DFT results

* α-quartz SiO2 (P3221), Al on Si's site next to interstitial F, net spin 1 μB at charge -1 and 0 μB at charge -2: HISS (remark: it has rearranged away from the named sites; the pair isn't bound at some charges; such values missed their lab check) reorganisation energy λ for q = -1, starting at the q = -2 equilibrium geometry 1.77 eV, HR factor, q = -1, starting at the q = -2 geometry 42, effective vibrational quantum ħΩ at charge -1 along the generalized coordinate Q between charge states -1 and -2 37 meV, reorganisation energy λ for q = -2, starting at the q = -1 equilibrium geometry 2.12 eV, HR factor, q = -2, starting at the q = -1 geometry 50, effective vibrational quantum ħΩ at charge -2 along the generalized coordinate Q between charge states -1 and -2 38 meV
* rutile titanium dioxide, Os dopant on a Ti site (OsTi), M<sub>tot</sub> = 0 μ_B at q = +4, M<sub>tot</sub> = 1 μ_B at q = +3: DD-r²SCAN (remark: an unsure charge correction; depends on the cell's size; such values missed their lab check) reorganisation energy λ for q = +4, starting at the q = +3 equilibrium geometry 0.78 eV, HR factor, q = +4, starting at the q = +3 geometry 15, effective vibrational quantum ħΩ at charge +4 along the generalized coordinate Q between charge states +4 and +3 44 meV, reorganisation energy λ for q = +3, starting at the q = +4 equilibrium geometry 0.80 eV, HR factor, q = +3, starting at the q = +4 geometry 15, effective vibrational quantum ħΩ at charge +3 along the generalized coordinate Q between charge states +4 and +3 43 meV
* sinoite (disilicon dinitride oxide), Fe dopant on a Si site (FeSi), M<sub>tot</sub> = 4 μ_B at q = 0, M<sub>tot</sub> = 5 μ_B at q = -1: DFT-HSE06 (remark: such values missed their lab check) reorganisation energy λ for q = 0, starting at the q = -1 equilibrium geometry 0.70 eV, HR factor, q = 0, starting at the q = -1 geometry 12, effective vibrational quantum ħΩ at charge 0 along the generalized coordinate Q between charge states 0 and -1 43 meV, reorganisation energy λ for q = -1, starting at the q = 0 equilibrium geometry 0.85 eV, HR factor, q = -1, starting at the q = 0 geometry 15, effective vibrational quantum ħΩ at charge -1 along the generalized coordinate Q between charge states 0 and -1 48 meV
* monoclinic ZrO2 (P21/c), C on O's site, on the O site with 3 Zr neighbours at a mean 2.09 Å, net spin 2 μB at charge +2 and 1 μB at charge +1, in a metastable form at charge +1: HISS (remark: one charge is never the lowest (negative U); the spin is unsure; such values missed their lab check) reorganisation energy λ for q = +2, starting at the q = +1 equilibrium geometry 1.16 eV, HR factor, q = +2, starting at the q = +1 geometry 24, effective vibrational quantum ħΩ at charge +2 along the generalized coordinate Q between charge states +2 and +1 44 meV, reorganisation energy λ for q = +1, starting at the q = +2 equilibrium geometry 1.11 eV, HR factor, q = +1, starting at the q = +2 geometry 23, effective vibrational quantum ħΩ at charge +1 along the generalized coordinate Q between charge states +2 and +1 42 meV
* w-aluminum nitride, complex of a Ti dopant on an Al site and an interstitial H atom (Ti<sub>Al</sub>–H<sub>i</sub>), total magnetic moment 0 μB for q = +2 and 1 μB for q = +1, metastable configuration at q = +2: DD-r²SCAN (remark: one charge is never the lowest (negative U); the pair isn't bound at some charges; such values missed their lab check) reorganisation energy λ for q = +2, starting at the q = +1 equilibrium geometry 0.96 eV, HR factor, q = +2, starting at the q = +1 geometry 13, effective vibrational quantum ħΩ at charge +2 along the generalized coordinate Q between charge states +2 and +1 67 meV, reorganisation energy λ for q = +1, starting at the q = +2 equilibrium geometry 0.97 eV, HR factor, q = +1, starting at the q = +2 geometry 14, effective vibrational quantum ħΩ at charge +1 along the generalized coordinate Q between charge states +2 and +1 62 meV
* alpha-quartz germanium dioxide (#152), vacancy on the Ge sublattice (VGe), total magnetic moment 0 μB for q = 0 and 1 μB for q = -1, metastable configuration at q = -1: DD-r²SCAN (remark: one charge is never the lowest (negative U); from an extrapolated curve; such values missed their lab check) reorganisation energy λ for q = -1, starting at the q = 0 equilibrium geometry 1.92 eV, HR factor, q = -1, starting at the q = 0 geometry 93
* wurtzite gallium nitride (#186), complex of an O dopant on a N site and a vacancy on the Ga sublattice (ON–VGa), M<sub>tot</sub> = 1 μ_B at q = -1, M<sub>tot</sub> = 0 μ_B at q = -2: DD-r²SCAN (remark: such values missed their lab check) reorganisation energy λ for q = -1, starting at the q = -2 equilibrium geometry 0.61 eV, HR factor, q = -1, starting at the q = -2 geometry 14, effective vibrational quantum ħΩ at charge -1 along the generalized coordinate Q between charge states -1 and -2 37 meV, reorganisation energy λ for q = -2, starting at the q = -1 equilibrium geometry 0.69 eV, HR factor, q = -2, starting at the q = -1 geometry 15, effective vibrational quantum ħΩ at charge -2 along the generalized coordinate Q between charge states -1 and -2 40 meV
* diamond-cubic germanium (#227), divacancy (VGe–VGe), M<sub>tot</sub> = 2 μ_B at q = -2, M<sub>tot</sub> = 1 μ_B at q = -3: DD-r²SCAN (remark: the spin is unsure; a lower electronic state was found; less sure for a partly filled level; such values missed their lab check) reorganisation energy λ for q = -2, starting at the q = -3 equilibrium geometry 0.04 eV, HR factor, q = -2, starting at the q = -3 geometry 4.0, effective vibrational quantum ħΩ at charge -2 along the generalized coordinate Q between charge states -2 and -3 10 meV, reorganisation energy λ for q = -3, starting at the q = -2 equilibrium geometry 0.04 eV, HR factor, q = -3, starting at the q = -2 geometry 5.1, effective vibrational quantum ħΩ at charge -3 along the generalized coordinate Q between charge states -2 and -3 9 meV
* 2H-molybdenum disulfide, interstitial H atom (H<sub>i</sub>), M<sub>tot</sub> = 0 μ_B at q = +1, M<sub>tot</sub> = 1 μ_B at q = 0: DD-r²SCAN (remark: from an extrapolated curve; such values missed their lab check) reorganisation energy λ for q = 0, starting at the q = +1 equilibrium geometry 0.47 eV
* diamond cubic silicon, complex of a substitutional Sn dopant and a substitutional Zn dopant (SnSi–ZnSi), M<sub>tot</sub> = 0 μ_B at q = 0, M<sub>tot</sub> = 1 μ_B at q = -1: DFT-r2SCAN (remark: such values missed their lab check) reorganisation energy λ for q = 0, starting at the q = -1 equilibrium geometry 0.06 eV, HR factor, q = 0, starting at the q = -1 geometry 2.7, effective vibrational quantum ħΩ at charge 0 along the generalized coordinate Q between charge states 0 and -1 23 meV, reorganisation energy λ for q = -1, starting at the q = 0 equilibrium geometry 0.07 eV, HR factor, q = -1, starting at the q = 0 geometry 3.0, effective vibrational quantum ħΩ at charge -1 along the generalized coordinate Q between charge states 0 and -1 25 meV
* cubic yttrium oxide, Sn dopant on an Y site (SnY), at the Y site with 6 O neighbors (average distance 2.28 Å), spin moment 1 μB in the -2 charge state and 0 μB in the -3 charge state: DFT-r2SCAN (remark: one charge is never the lowest (negative U); such values missed their lab check) reorganisation energy λ for q = -2, starting at the q = -3 equilibrium geometry 0.85 eV, HR factor, q = -2, starting at the q = -3 geometry 22, effective vibrational quantum ħΩ at charge -2 along the generalized coordinate Q between charge states -2 and -3 30 meV, reorganisation energy λ for q = -3, starting at the q = -2 equilibrium geometry 0.83 eV, HR factor, q = -3, starting at the q = -2 geometry 22, effective vibrational quantum ħΩ at charge -3 along the generalized coordinate Q between charge states -2 and -3 30 meV
* beta-gallium oxide (#12), complex of a Sn dopant on a Ga site and a vacancy on the O sublattice (SnGa–VO), on the 6-fold O-coordinated Ga site (mean Ga–O 2.00 Å) and the 4-fold Ga-coordinated O site (mean O–Ga 2.01 Å), magnetic moment 1 μB in the +2 charge state and 0 μB in the +1 state, metastable configuration for charges +2 and +1: HISS (remark: one charge is never the lowest (negative U); the pair isn't bound at some charges; such values missed their lab check) reorganisation energy λ for q = +2, starting at the q = +1 equilibrium geometry 1.47 eV, HR factor, q = +2, starting at the q = +1 geometry 52, effective vibrational quantum ħΩ at charge +2 along the generalized coordinate Q between charge states +2 and +1 24 meV, reorganisation energy λ for q = +1, starting at the q = +2 equilibrium geometry 1.33 eV, HR factor, q = +1, starting at the q = +2 geometry 49, effective vibrational quantum ħΩ at charge +1 along the generalized coordinate Q between charge states +2 and +1 23 meV
* monoclinic hafnium oxide (#14), complex of a C dopant on an O site and a La dopant on a Hf site (CO–LaHf), 3-coordinate O site, mean O–Hf bond length 2.08 Å, spin-only moments 1 μB (charge +2) and 2 μB (charge +1), charge +2 in a higher-lying local minimum: DFT-r2SCAN (remark: it has rearranged away from the named sites; one charge is never the lowest (negative U); such values missed their lab check) reorganisation energy λ for q = +2, starting at the q = +1 equilibrium geometry 1.23 eV, HR factor, q = +2, starting at the q = +1 geometry 35, effective vibrational quantum ħΩ at charge +2 along the generalized coordinate Q between charge states +2 and +1 30 meV, reorganisation energy λ for q = +1, starting at the q = +2 equilibrium geometry 1.41 eV, HR factor, q = +1, starting at the q = +2 geometry 39, effective vibrational quantum ħΩ at charge +1 along the generalized coordinate Q between charge states +2 and +1 31 meV
* cubic gallium phosphide, Pd dopant on a Ga site (PdGa), M<sub>tot</sub> = 3 μ_B at q = 0, M<sub>tot</sub> = 2 μ_B at q = -1: DFT-HSE06 (remark: the spin is unsure; such values missed their lab check) reorganisation energy λ for q = 0, starting at the q = -1 equilibrium geometry 0.21 eV, HR factor, q = 0, starting at the q = -1 geometry 13, effective vibrational quantum ħΩ at charge 0 along the generalized coordinate Q between charge states 0 and -1 15 meV, reorganisation energy λ for q = -1, starting at the q = 0 equilibrium geometry 0.19 eV, HR factor, q = -1, starting at the q = 0 geometry 12, effective vibrational quantum ħΩ at charge -1 along the generalized coordinate Q between charge states 0 and -1 14 meV
* 4H-silicon carbide (#186), complex of a P dopant on a Si site and a vacancy on the Si sublattice (PSi–VSi), on a hexagonal Si lattice site and a quasi-cubic Si lattice site, respectively, total spin moment 2 μB in the -1 charge state and 1 μB in the -2 charge state: HISS (remark: such values missed their lab check) reorganisation energy λ for q = -1, starting at the q = -2 equilibrium geometry 0.42 eV, HR factor, q = -1, starting at the q = -2 geometry 5.6, effective vibrational quantum ħΩ at charge -1 along the generalized coordinate Q between charge states -1 and -2 69 meV, reorganisation energy λ for q = -2, starting at the q = -1 equilibrium geometry 0.44 eV, HR factor, q = -2, starting at the q = -1 geometry 5.6, effective vibrational quantum ħΩ at charge -2 along the generalized coordinate Q between charge states -1 and -2 72 meV
* c-BP, Zn on B's site: DD-RSH-CAM (remark: a charge may not be stable; unreliable, as a larger cell changes the relaxation energy greatly; this method missed its lab check on levels) structural relaxation energy after a defect of charge 0 captures an electron 0.15 eV
* boron nitride (#216), B on the N site (BN), M<sub>tot</sub> = 1 μ_B at q = +1, M<sub>tot</sub> = 2 μ_B at q = 0: DFT-r2SCAN (remark: the spin is unsure; such values missed their lab check) reorganisation energy λ for q = +1, starting at the q = 0 equilibrium geometry 0.64 eV, HR factor, q = +1, starting at the q = 0 geometry 6.8, effective vibrational quantum ħΩ at charge +1 along the generalized coordinate Q between charge states +1 and 0 84 meV, reorganisation energy λ for q = 0, starting at the q = +1 equilibrium geometry 1.07 eV, HR factor, q = 0, starting at the q = +1 geometry 9.1, effective vibrational quantum ħΩ at charge 0 along the generalized coordinate Q between charge states +1 and 0 114 meV
* HZO (#7), complex of a Mg dopant on a Hf site and a vacancy on the O sublattice (MgHf–VO), O site, CN = 2 Hf + 1 Zr, ⟨d⟩ = 2.11 Å, M = 1 μB (q = -1) and 0 μB (q = -2), metastable geometry for q = -2: HISS (remark: such values missed their lab check) reorganisation energy λ for q = -1, starting at the q = -2 equilibrium geometry 1.05 eV, HR factor, q = -1, starting at the q = -2 geometry 28, effective vibrational quantum ħΩ at charge -1 along the generalized coordinate Q between charge states -1 and -2 32 meV, reorganisation energy λ for q = -2, starting at the q = -1 equilibrium geometry 0.92 eV, HR factor, q = -2, starting at the q = -1 geometry 25, effective vibrational quantum ħΩ at charge -2 along the generalized coordinate Q between charge states -1 and -2 30 meV
* CaF2 (Fm-3m), interstitial H, net spin 0 μB at charge +1 and 1 μB at charge 0: DD-r²SCAN (remark: one charge is never the lowest (negative U); from an extrapolated curve; such values missed their lab check) reorganisation energy λ for q = 0, starting at the q = +1 equilibrium geometry 7.38 eV
* Ge4SeS3 (P-1), interstitial Cr, an ordered alloy: r²SCAN+rVV10 with HSE06 band edges (remark: a lower state may be missing; unreliable, as a larger cell changes the relaxation energy greatly) relaxation energy E<sub>rel</sub> (hole capture, initial charge 0) 0.15 eV, mean energy of the phonons coupled to hole capture by a centre of charge 0 22 meV
* zinc-blende gallium arsenide (#216), complex of a C dopant on an As site and a vacancy on the Ga sublattice (CAs–VGa), M<sub>tot</sub> = 2 μ_B at q = -2, M<sub>tot</sub> = 1 μ_B at q = -3: HISS (remark: the pair isn't bound at some charges; such values missed their lab check) reorganisation energy λ for q = -2, starting at the q = -3 equilibrium geometry 0.23 eV, HR factor, q = -2, starting at the q = -3 geometry 18, effective vibrational quantum ħΩ at charge -2 along the generalized coordinate Q between charge states -2 and -3 12 meV, reorganisation energy λ for q = -3, starting at the q = -2 equilibrium geometry 0.37 eV, HR factor, q = -3, starting at the q = -2 geometry 26, effective vibrational quantum ħΩ at charge -3 along the generalized coordinate Q between charge states -2 and -3 14 meV
* rhombohedral lanthanum aluminate (#167), Mn dopant on an Al site (MnAl), M<sub>tot</sub> = 4 μ_B at q = 0, M<sub>tot</sub> = 5 μ_B at q = -1: DFT-HSE06 (remark: such values missed their lab check) reorganisation energy λ for q = 0, starting at the q = -1 equilibrium geometry 1.41 eV, HR factor, q = 0, starting at the q = -1 geometry 38, effective vibrational quantum ħΩ at charge 0 along the generalized coordinate Q between charge states 0 and -1 32 meV, reorganisation energy λ for q = -1, starting at the q = 0 equilibrium geometry 1.50 eV, HR factor, q = -1, starting at the q = 0 geometry 42, effective vibrational quantum ħΩ at charge -1 along the generalized coordinate Q between charge states 0 and -1 31 meV
* theta-alumina, vacancy on the O sublattice (VO), at the O site with 3 Al neighbors (average distance 1.79 Å), spin moment 0 μB in the 0 charge state and 1 μB in the -1 charge state: DFT-r2SCAN (remark: one charge would lose its carrier to a band; from an extrapolated curve; such values missed their lab check) reorganisation energy λ for q = -1, starting at the q = 0 equilibrium geometry 1.12 eV, HR factor, q = -1, starting at the q = 0 geometry 17
* zinc-blende SiGe, complex of a C dopant on a Si site and a vacancy on the Ge sublattice (CSi–VGe), chemically ordered alloy, total spin moment of 0 μ_B in the 0 charge state and 1 μ_B in the -1 charge state: DD-r²SCAN (remark: the same atoms are lower as another defect; the spin is unsure; may be a broken-symmetry spin state; such values missed their lab check) reorganisation energy λ for q = 0, starting at the q = -1 equilibrium geometry 0.23 eV, HR factor, q = 0, starting at the q = -1 geometry 18, effective vibrational quantum ħΩ at charge 0 along the generalized coordinate Q between charge states 0 and -1 13 meV, reorganisation energy λ for q = -1, starting at the q = 0 equilibrium geometry 0.28 eV, HR factor, q = -1, starting at the q = 0 geometry 18, effective vibrational quantum ħΩ at charge -1 along the generalized coordinate Q between charge states 0 and -1 15 meV
* hexagonal lanthanum oxide (#164), C dopant on a La site (CLa), total magnetic moment 1 μB for q = -2 and 2 μB for q = -3, metastable configuration at q = -3: DFT-r2SCAN (remark: it has rearranged away from the named sites; one charge is never the lowest (negative U); the same atoms are lower as another defect; such values missed their lab check) reorganisation energy λ for q = -2, starting at the q = -3 equilibrium geometry 0.89 eV, HR factor, q = -2, starting at the q = -3 geometry 30, effective vibrational quantum ħΩ at charge -2 along the generalized coordinate Q between charge states -2 and -3 23 meV, effective vibrational quantum ħΩ at charge -3 along the generalized coordinate Q between charge states -2 and -3 22 meV
* IGZO (#10), complex of an interstitial F atom and an interstitial F atom (F<sub>i</sub>–F<sub>i</sub>), cation-ordered cell, M = 0 μB at charge 0, M = 1 μB at charge -1, metastable structure in charge state 0: DD-r²SCAN (remark: a lower electronic state was found; it has rearranged away from the named sites; one charge is never the lowest (negative U); from an extrapolated curve; such values missed their lab check) reorganisation energy λ for q = -1, starting at the q = 0 equilibrium geometry 6.53 eV
* B4 zinc oxide, As dopant on an O site (AsO), M<sub>tot</sub> = 1 μ_B at q = +4, M<sub>tot</sub> = 0 μ_B at q = +3: DFT-r2SCAN (remark: it has rearranged away from the named sites; one charge is never the lowest (negative U); the same atoms are lower as another defect; an unsure charge correction; one charge would lose its carrier to a band; from an extrapolated curve; such values missed their lab check) reorganisation energy λ for q = +4, starting at the q = +3 equilibrium geometry 0.73 eV, HR factor, q = +4, starting at the q = +3 geometry 31